First-principles data

Q: What does DFT-LDA give for a (001)-oriented film of GaPdSc (thickness t ≈ 8 Å)?
A: The D(E) averaged from about 0.2 eV below to about 0.2 eV above EF is 0.786 states/eV per atom.

Task: estimate the GAM result for Ni2PtF8 [C2/m] (remark: not the ground state; doubtful).
Answer: directionally averaged hole effective mass (harmonic mean) 8.053 m0

Task: estimate the DFT-LDA result for the neutral magnesium vacancy (VMg) in MnMgSi [P4/nmm] (relative to the pure elements, supercell of 24 atoms) (remark: doubtful: it includes the strain energy of another functional's geometry).
Answer: formation energy 1.9 eV

Q: What does DFT (PBEsol) give for GaNi₂Ca [P6₃/mmc]?
A: The average volume per atom is 17 Å^3/atom.

Q: What does mBEEF give for CuIrPt2Ni4Al8 [C2/m] (remark: doubtful: it includes the strain energy of another functional's geometry)?
A: The energy of mixing ΔE_mix (reference states: IrPtNi₂Al₄ and CuPtNi₂Al₄, both in space group R-3m) is 1.366 meV per atom.

Q: What does hybrid DFT (HSE06) give for the AgK₂Rb₃Sb₂ (11-20) surface [R-3m] (9.1 Å thick film)?
A: The conduction band minimum below the vacuum level is 2.4 eV.

Q: What does DFT (r2SCAN) give for a neutral antimony-on-phosphorus antisite defect (SbP) in Sr₄SbP₂ [I-42d] (relative to the pure elements, supercell of 28 atoms)?
A: The formation energy is 0.0 eV.

Q: What does SOGGA give for FeIr2Pd [R3m]?
A: The D(E) averaged from about 0.2 eV below to about 0.2 eV above EF is 1.123 states/eV per atom, the average electron speed at the Fermi level is 3.348 10⁵ m/s, the spin polarization P close to the Fermi level is 37.88 % and the maximum site-projected spin moment is 1.875 μB.

Q: What does hybrid DFT (HSE06) give for Al₁₀Ag₅Cd [Cm] (two solute atoms near each other) (remark: doubtful: it includes the strain energy of another functional's geometry)?
A: The defect pairing energy (negative when pairing is favourable) is -0.214 eV.

Task: estimate the DFT-LDA result for the (010) surface of BaScAuS3 [P21/m] (3.9 Å film).
Answer: conduction band minimum below the vacuum level 2.9 eV

Task: estimate the DFT (r2SCAN) result for a neutral Cd vacancy (site 5 of 6) in MgCd6Se6Te [R3m] (42-atom cell, from the pure elements).
Answer: formation energy 3.9 eV

Q: What does DFT (PBEsol) give for the (11-20) surface of UCu2As2 [P-3m1] (8.0 Å film)?
A: The mean nearest-neighbor separation is 2.458 Å, the geometric slab thickness excluding atomic radii is 6.291 Å and the minimum distance between any two atoms is 2.340 Å.